DFT results

crystal	space group	case	functional	remark	result
InPO4	F-43m	-	SevenNet-0 (machine-learned potential)	-	Voigt–Reuss–Hill shear modulus 13.46 GPa; aggregate Young's modulus Y (VRH) 38.40 GPa; single-crystal elastic constant C11 95.07 GPa; single-crystal elastic constant C12 82.04 GPa; single-crystal elastic constant C44 21.79 GPa; isotropic Poisson ratio (VRH) 0.426
Sc2Te	P4/nmm, #129	-	MACE-MPA-0 (machine-learned potential)	-	Voigt–Reuss–Hill shear modulus 27.87 GPa; aggregate Young's modulus Y (VRH) 68.88 GPa; single-crystal elastic constant C11 85.97 GPa; single-crystal elastic constant C12 40.80 GPa; single-crystal elastic constant C13 29.71 GPa; single-crystal elastic constant C33 45.48 GPa
Zr2Ag3Ge	Pmm2, #25	-	MACE-MPA-0 (machine-learned potential)	-	Voigt–Reuss–Hill shear modulus 30.35 GPa; aggregate Young's modulus Y (VRH) 82.50 GPa; isotropic Poisson ratio (VRH) 0.359; polycrystalline longitudinal sound velocity 4.037 km/s; transverse wave speed c_T in a polycrystalline solid 1.892 km/s; Debye temperature from elastic constants 238.1 K
Sr3PbS4	Pm-3m, #221	-	PET-OMAD-S (machine-learned potential)	-	Voigt–Reuss–Hill shear modulus 30.10 GPa; aggregate Young's modulus Y (VRH) 75.69 GPa; Γ-point frequency of the computational cell's topmost phonon branch 210.9 cm^-1; enthalpy of mixing ΔH_mix from the Fm-3m end members PbS and SrS -10.40 meV atom⁻¹; isotropic Poisson ratio (VRH) 0.258; polycrystalline longitudinal sound velocity 4.427 km/s
Zn7S3Te4	Imm2, #44	-	Stillinger-Weber (force field)	-	Voigt–Reuss–Hill shear modulus 32.41 GPa; aggregate Young's modulus Y (VRH) 86.42 GPa; isotropic Poisson ratio (VRH) 0.333; polycrystalline longitudinal sound velocity 5.032 km/s; transverse wave speed c_T in a polycrystalline solid 2.516 km/s; Debye temperature from elastic constants 288.7 K
ScWO4	Cmmm, #65	-	MACE-MPA-0 (machine-learned potential)	doubtful: it relaxed to a cell whose proportions differ from the given one's by over 8%	Voigt–Reuss–Hill shear modulus 82.99 GPa; aggregate Young's modulus Y (VRH) 216.6 GPa; isotropic Poisson ratio (VRH) 0.305; polycrystalline longitudinal sound velocity 6.700 km/s; transverse wave speed c_T in a polycrystalline solid 3.550 km/s; Debye temperature from elastic constants 511.6 K
Mg4SiGe	R-3m, #166	-	DFT (r2SCAN)	-	Voigt–Reuss–Hill shear modulus 50.96 GPa; aggregate Young's modulus Y (VRH) 118.2 GPa; single-crystal elastic constant C11 125.7 GPa; single-crystal elastic constant C12 23.80 GPa; single-crystal elastic constant C13 24.41 GPa
SnPbSSe	Cm, #8	-	DFT (PBEsol)	-	Voigt–Reuss–Hill shear modulus 29.15 GPa; aggregate Young's modulus Y (VRH) 73.20 GPa; Γ-point frequency of the computational cell's topmost phonon branch 205.0 cm^-1; enthalpy of mixing ΔH_mix from the C2/m end members Pb2SSe and Sn2SSe 2.691 meV atom⁻¹; isotropic Poisson ratio (VRH) 0.255; polycrystalline longitudinal sound velocity 3.569 km/s
LiRhS2	P-3m1, #164	-	PET-MAD-S 1.6 (machine-learned potential)	-	Voigt–Reuss–Hill shear modulus 41.80 GPa; aggregate Young's modulus Y (VRH) 106.6 GPa; single-crystal elastic constant C11 173.1 GPa; single-crystal elastic constant C12 64.81 GPa; single-crystal elastic constant C13 42.06 GPa; single-crystal elastic constant C33 101.1 GPa
Ga2TeS	C2/m, #12	-	PET-OMat-S+D3(BJ) (machine-learned potential)	-	Voigt–Reuss–Hill shear modulus 15.34 GPa; aggregate Young's modulus Y (VRH) 38.94 GPa; Γ-point frequency of the computational cell's topmost phonon branch 322.5 cm^-1; isotropic Poisson ratio (VRH) 0.269
K2ThPbSeS3	Pm, #6	-	PET-OMat-S (machine-learned potential)	-	Voigt–Reuss–Hill shear modulus 20.02 GPa; aggregate Young's modulus Y (VRH) 50.17 GPa; isotropic Poisson ratio (VRH) 0.253; polycrystalline longitudinal sound velocity 3.554 km/s; transverse wave speed c_T in a polycrystalline solid 2.044 km/s; Debye temperature from elastic constants 217.5 K
RbCdIrI2Br2Cl2	P1	-	PET-MAD-S 1.6 (machine-learned potential)	-	Voigt–Reuss–Hill shear modulus 6.02 GPa; aggregate Young's modulus Y (VRH) 15.94 GPa; Γ-point frequency of the computational cell's topmost phonon branch 307.4 cm^-1; enthalpy of mixing ΔH_mix from the C2 end members RbCdIrBr4Cl2 and RbCdIrI4Cl2 -3.550 meV atom⁻¹; isotropic Poisson ratio (VRH) 0.324; polycrystalline longitudinal sound velocity 2.226 km/s
Hf2TiRu3Fe3Si3	Imm2	-	DFT (PBEsol)	-	Voigt–Reuss–Hill shear modulus 118.7 GPa; aggregate Young's modulus Y (VRH) 306.1 GPa; isotropic Poisson ratio (VRH) 0.289; polycrystalline longitudinal sound velocity 6.269 km/s; transverse wave speed c_T in a polycrystalline solid 3.416 km/s
cubic perovskite RbTaO3	-	-	DFT (PBEsol)	-	Voigt–Reuss–Hill shear modulus 132.6 GPa; aggregate Young's modulus Y (VRH) 326.3 GPa; single-crystal elastic constant C11 435.7 GPa; single-crystal elastic constant C12 84.92 GPa; single-crystal elastic constant C44 109.8 GPa
MgLa2Y	P4mm, #99	-	MACE-MPA-0 (machine-learned potential)	-	Voigt–Reuss–Hill shear modulus 17.99 GPa; aggregate Young's modulus Y (VRH) 45.50 GPa; single-crystal elastic constant C11 53.83 GPa; single-crystal elastic constant C12 14.35 GPa; single-crystal elastic constant C13 28.87 GPa; single-crystal elastic constant C33 37.94 GPa
La2FeCoO6	R-3, #148	-	DFT (PBEsol)	-	Voigt–Reuss–Hill shear modulus 63.30 GPa; aggregate Young's modulus Y (VRH) 171.1 GPa; single-crystal elastic constant C11 273.6 GPa; single-crystal elastic constant C12 163.5 GPa; single-crystal elastic constant C13 135.7 GPa; single-crystal elastic constant C33 311.8 GPa
TiWSi2O8	Imm2	-	DFT (PBEsol)	doubtful	Voigt–Reuss–Hill shear modulus 115.8 GPa; aggregate Young's modulus Y (VRH) 302.4 GPa; Γ-point frequency of the computational cell's topmost phonon branch 864.5 cm^-1; isotropic Poisson ratio (VRH) 0.306; polycrystalline longitudinal sound velocity 8.179 km/s; transverse wave speed c_T in a polycrystalline solid 4.325 km/s
CsKTl2Pb2	P4mm, #99	-	SevenNet-0 (machine-learned potential)	-	Voigt–Reuss–Hill shear modulus 2.55 GPa; aggregate Young's modulus Y (VRH) 6.79 GPa; single-crystal elastic constant C11 7.94 GPa; single-crystal elastic constant C12 6.11 GPa; single-crystal elastic constant C13 5.22 GPa; single-crystal elastic constant C33 11.47 GPa
InScO3	P6_3/mmc, #194	at the lattice parameters of InGaO3	DFT (PBEsol)	-	Voigt–Reuss–Hill shear modulus 62.76 GPa; aggregate Young's modulus Y (VRH) 173.7 GPa; single-crystal elastic constant C11 360.0 GPa; single-crystal elastic constant C12 269.3 GPa; single-crystal elastic constant C13 164.1 GPa
AgCd2AlSe4	I-42m, #121	-	PET-MAD-S 1.6 (machine-learned potential)	-	Voigt–Reuss–Hill shear modulus 16.48 GPa; aggregate Young's modulus Y (VRH) 44.64 GPa; single-crystal elastic constant C11 65.88 GPa; single-crystal elastic constant C12 44.33 GPa; single-crystal elastic constant C13 44.83 GPa; single-crystal elastic constant C33 61.29 GPa
CdSiF6	R-3	-	AM05	-	Voigt–Reuss–Hill shear modulus 22.73 GPa; aggregate Young's modulus Y (VRH) 52.01 GPa; single-crystal elastic constant C11 49.57 GPa; single-crystal elastic constant C12 -5.61 GPa; single-crystal elastic constant C13 18.96 GPa
CsAgSeF6	P312, #149	-	DFT (PBEsol)	-	Voigt–Reuss–Hill shear modulus 6.03 GPa; aggregate Young's modulus Y (VRH) 16.53 GPa; single-crystal elastic constant C11 38.73 GPa; single-crystal elastic constant C12 29.66 GPa; single-crystal elastic constant C13 13.86 GPa
LiLaTe2	P3m1, #156	-	PET-OMat-S (machine-learned potential)	-	Voigt–Reuss–Hill shear modulus 8.07 GPa; aggregate Young's modulus Y (VRH) 21.87 GPa; single-crystal elastic constant C11 48.82 GPa; single-crystal elastic constant C12 14.06 GPa; single-crystal elastic constant C13 15.98 GPa; single-crystal elastic constant C33 36.95 GPa
Ta2Co3Cu	R-3m, #166	-	SevenNet-l3i5 (machine-learned potential)	-	Voigt–Reuss–Hill shear modulus 66.66 GPa; aggregate Young's modulus Y (VRH) 182.8 GPa; single-crystal elastic constant C11 345.0 GPa; single-crystal elastic constant C12 173.3 GPa; single-crystal elastic constant C13 183.4 GPa; single-crystal elastic constant C33 355.6 GPa
Sc3Sb2S	Immm	-	PET-OMAD-S (machine-learned potential)	-	Voigt–Reuss–Hill shear modulus 43.54 GPa; aggregate Young's modulus Y (VRH) 110.3 GPa; isotropic Poisson ratio (VRH) 0.267; polycrystalline longitudinal sound velocity 5.144 km/s; transverse wave speed c_T in a polycrystalline solid 2.900 km/s; Debye temperature from elastic constants 343.1 K
Ca2Cu2PAs	P-6m2, #187	-	MACE-MPA-0 (machine-learned potential)	-	Voigt–Reuss–Hill shear modulus 41.70 GPa; aggregate Young's modulus Y (VRH) 104.1 GPa; single-crystal elastic constant C11 152.5 GPa; single-crystal elastic constant C12 49.43 GPa; single-crystal elastic constant C13 38.80 GPa; single-crystal elastic constant C33 86.53 GPa
CuAgBi2O4	C2/m, #12	-	SevenNet-l3i5 (machine-learned potential)	-	Voigt–Reuss–Hill shear modulus 19.71 GPa; aggregate Young's modulus Y (VRH) 52.86 GPa; Γ-point frequency of the computational cell's topmost phonon branch 613.8 cm^-1; enthalpy of mixing ΔH_mix from the C2/m end members CuBiO2 and AgBiO2 -1.103 meV atom⁻¹; isotropic Poisson ratio (VRH) 0.341; polycrystalline longitudinal sound velocity 3.306 km/s
ZnV2O6	Amm2, #38	-	MACE-MPA-0 (machine-learned potential)	-	Voigt–Reuss–Hill shear modulus 19.19 GPa; aggregate Young's modulus Y (VRH) 52.21 GPa; isotropic Poisson ratio (VRH) 0.361; polycrystalline longitudinal sound velocity 5.357 km/s; transverse wave speed c_T in a polycrystalline solid 2.501 km/s; Debye temperature from elastic constants 333.9 K
HfNb3Se6	R-3	-	MACE-MPA-0 (machine-learned potential)	-	Voigt–Reuss–Hill shear modulus 26.13 GPa; aggregate Young's modulus Y (VRH) 65.77 GPa; single-crystal elastic constant C11 70.83 GPa; single-crystal elastic constant C12 23.59 GPa; single-crystal elastic constant C13 33.96 GPa; single-crystal elastic constant C33 90.08 GPa
Sr4PbTe5	I4/m, #87	-	MACE-MPA-0 (machine-learned potential)	-	Voigt–Reuss–Hill shear modulus 21.85 GPa; aggregate Young's modulus Y (VRH) 54.45 GPa; single-crystal elastic constant C11 76.60 GPa; single-crystal elastic constant C12 18.94 GPa; single-crystal elastic constant C13 12.04 GPa; single-crystal elastic constant C33 82.49 GPa
Cd6S5Te	P3m1	-	DFT (PBEsol)	-	Voigt–Reuss–Hill shear modulus 15.62 GPa; aggregate Young's modulus Y (VRH) 42.89 GPa; single-crystal elastic constant C11 78.34 GPa; single-crystal elastic constant C12 48.28 GPa; single-crystal elastic constant C13 41.10 GPa; single-crystal elastic constant C33 88.64 GPa
Ba2CuNiGe6	Amm2, #38	-	MACE-MPA-0 (machine-learned potential)	-	Voigt–Reuss–Hill shear modulus 29.91 GPa; aggregate Young's modulus Y (VRH) 76.81 GPa; isotropic Poisson ratio (VRH) 0.284; polycrystalline longitudinal sound velocity 3.926 km/s; transverse wave speed c_T in a polycrystalline solid 2.156 km/s; Debye temperature from elastic constants 257.4 K